DFT results

With DFT-PBE, we obtain for RbScF<sub>4</sub> (rubidium scandium fluoride) [P4/mbm] (remark: doubtful) a mean electron mass of 2.52 m_e.
With optB88-vdW, we obtain for SnO2 [C2/c] a computed band gap of 0.97 eV. In the lab, SnO2 (rutile, P42/mnm) shows a band gap of 3.5 eV.
Calculations on TeMoO<sub>6</sub> [P4/mmm] with PET-MAD-S 1.6 (machine-learned potential) yield a bulk modulus of 201 GPa.
Calculations on CdFeMn<sub>4</sub>O<sub>8</sub> (cadmium iron manganese oxide) [F-43m] with PBE+U yield a volume of 12.0 Å³/atom.
With DFT-PBEsol, we obtain for a sheet of GaSb (on the lattice of AlSb) (remark: doubtful) a density of states within about 0.2 eV of the Fermi level of 0.426 states/eV per atom.
With GW (G0W0@PBEsol), we obtain for ZrHfO4 [P-4m2] (-2% biaxial strain in the (001) plane) a computed band gap of 6.01 eV.
Calculations on a sheet of VS2 with RPBE yield a largest spin moment on one atom of 0.860 μB.
With MACE-MPA-0+D3(BJ) (machine-learned potential), we obtain for Hf2Se3Te [P21/m] an energy of formation of -1.23 eV/atom.